{"compound": "the gas-phase oxidative addition Ir(Me-amd)(CO)2 + HI → IrH(Me-amd)I(CO)2", "system": "Me-amd: N,N'-dimethylacetamidinate", "method": "PBE0-D3(BJ)//ωB97X-D3(BJ)", "remark": "the same calculation in ωB97M-V missed its lab check on transition metals' reaction enthalpies; the path may end in a higher isomer of the product", "enthalpy change of the reaction at 298 K [kJ/mol]": -113.8}
{"compound": "metathesis reaction Hf(CH3O)(CH3)3 + Al(CH3)3 → Hf(CH3)4 + Al(CH3O)(CH3)2 in the gas phase", "method": "CCSD(T)//ωB97X-D3(BJ)", "remark": "not checked against measurements", "enthalpy change of the reaction at 298 K [kJ/mol]": 57.2}
{"compound": "the gas-phase abstraction WBr5 + GeH3 → WBr4 + GeH3Br", "method": "PW6B95-D3(BJ)//ωB97X-D3(BJ)", "remark": "the same calculation in ωB97M-V missed its lab check on transition metals' reaction enthalpies; strong spin-orbit coupling is left out", "enthalpy change of the reaction at 298 K [kJ/mol]": -162.8}
{"compound": "gas-phase ligand transfer BCl3 + Si(CH3)3N(CH3)2 → BCl2N(CH3)2 + SiCl(CH3)3", "method": "ωB97M-V//ωB97X-D3(BJ)", "remark": "not checked against measurements", "enthalpy change of the reaction at 298 K [kJ/mol]": -123.1, "Δ_rG(100 °C, 1 bar) [kJ/mol]": -121.6, "Δ_rG(200 °C, 1 bar) [kJ/mol]": -121.5, "Δ_rG(300 °C, 1 bar) [kJ/mol]": -121.4, "Δ_rG(400 °C, 1 bar) [kJ/mol]": -121.4}
{"compound": "WBr3I2 + HI → WBr2I3 + HBr (gas-phase protonolysis)", "method": "PBE0-D3(BJ)//ωB97X-D3(BJ)", "remark": "the same calculation in ωB97M-V missed its lab check on transition metals' reaction enthalpies; strong spin-orbit coupling is left out", "enthalpy change of the reaction at 298 K [kJ/mol]": 4.2}
{"compound": "gas-phase insertion reaction of SiF2 with IrCl3 giving Ir(SiClF2)Cl2", "method": "ωB97M-V//ωB97X-D3(BJ)", "remark": "this method missed its lab check on transition metals' reaction enthalpies; strong spin-orbit coupling is left out", "enthalpy change of the reaction at 298 K [kJ/mol]": -311.5, "Δ_rG(100 °C, 1 bar) [kJ/mol]": -249.1, "Δ_rG(200 °C, 1 bar) [kJ/mol]": -231.9, "Δ_rG(300 °C, 1 bar) [kJ/mol]": -214.7, "Δ_rG(400 °C, 1 bar) [kJ/mol]": -197.7}
{"compound": "metathesis reaction Ga(C2H5)3 + Ga(CH3)3 → Ga(C2H5)2(CH3) + Ga(C2H5)(CH3)2 in the gas phase", "method": "r2SCAN-D4//ωB97X-D3(BJ)", "remark": "not checked against measurements", "enthalpy change of the reaction at 298 K [kJ/mol]": -0.5}
{"compound": "gas-phase protolysis TiCpCl3 + HCl → TiCl4 + CpH", "method": "r2SCAN-D4//ωB97X-D3(BJ)", "remark": "the same calculation in ωB97M-V missed its lab check on transition metals' reaction enthalpies", "enthalpy change of the reaction at 298 K [kJ/mol]": 18.2}
{"compound": "gas-phase protolysis Sc(Me-amd)Cp2 + HCOOH → Sc(Me-amd)(HCOO)Cp + CpH", "system": "Me-amd: N,N'-dimethylacetamidinate", "method": "PW6B95-D3(BJ)//ωB97X-D3(BJ)", "remark": "the same calculation in ωB97M-V missed its lab check on transition metals' reaction enthalpies", "enthalpy change of the reaction at 298 K [kJ/mol]": -29.8}
{"compound": "gas-phase reaction MoH2Cp2 + Si(OH)3(Si(OH)3) → MoH(Si(OH)3)Cp2 + SiH(OH)3", "system": "second reactant: a molecular model of an oxygen vacancy, which is an Si-Si bond; surface modeled: silica", "method": "r2SCAN-D4//ωB97X-D3(BJ)", "remark": "not checked against measurements", "enthalpy change of the reaction at 298 K [kJ/mol]": -43.9}
{"compound": "gas-phase reaction MoOF4 + SiH(NH2)3 → MoH(OSi(NH2)3)F4", "system": "second reactant: a molecular model of a hydride on nitride; surface modeled: silicon nitride", "method": "r2SCAN-D4//ωB97X-D3(BJ)", "remark": "not checked against measurements; the new group bends back onto the metal, which a surface may not allow", "enthalpy change of the reaction at 298 K [kJ/mol]": -42.2}
{"compound": "gas-phase insertion reaction of GeH2 with WOCl4 giving WO(GeH2Cl)Cl3", "method": "CCSD(T)//ωB97X-D3(BJ)", "remark": "the same calculation in ωB97M-V missed its lab check on transition metals' reaction enthalpies", "enthalpy change of the reaction at 298 K [kJ/mol]": -180.7}
{"compound": "gas-phase proton-transfer ligand exchange between CrO2Cl2 and (CH3)3CNH2 forming CrO2((CH3)3CNH)Cl + HCl", "method": "PW6B95-D3(BJ)//ωB97X-D3(BJ)", "remark": "the same calculation in ωB97M-V missed its lab check on transition metals' reaction enthalpies", "enthalpy change of the reaction at 298 K [kJ/mol]": -11.4}
{"compound": "the gas-phase ligand exchange Rh(C2H4)2(acac) + SiH2Cl2 → Rh(C2H4)2Cl + SiH2ClOC(CH3)(CHC(CH3)(O))", "system": "acac: acetylacetonate", "method": "PBE0-D3(BJ)//ωB97X-D3(BJ)", "remark": "not checked against measurements", "enthalpy change of the reaction at 298 K [kJ/mol]": 66.3}
{"compound": "gas-phase oxidative addition Ru(Me-amd)2(CO) + SiH2Cl2 → Ru(Me-amd)2(SiH2Cl)Cl(CO)", "system": "Me-amd: N,N'-dimethylacetamidinate", "method": "ωB97M-V//ωB97X-D3(BJ)", "remark": "this method missed its lab check on transition metals' reaction enthalpies; a species has a lower, rearranged form; the bond is only partly broken in the product", "enthalpy change of the reaction at 298 K [kJ/mol]": -46.4, "Δ_rG(100 °C, 1 bar) [kJ/mol]": 31.1, "Δ_rG(200 °C, 1 bar) [kJ/mol]": 50.7, "Δ_rG(300 °C, 1 bar) [kJ/mol]": 70.0, "Δ_rG(400 °C, 1 bar) [kJ/mol]": 88.9}
{"compound": "gas-phase protolysis Cu(hfac)(vtms) + H2O2 → Cu(vtms)(OOH) + Hhfac", "system": "Hhfac: hexafluoroacetylacetone (enol), hfac: hexafluoroacetylacetonate, vtms: vinyltrimethylsilane, SiC5H12", "method": "PBE0-D3(BJ)//ωB97X-D3(BJ)", "remark": "the same calculation in ωB97M-V missed its lab check on transition metals' reaction enthalpies", "enthalpy change of the reaction at 298 K [kJ/mol]": 121.6}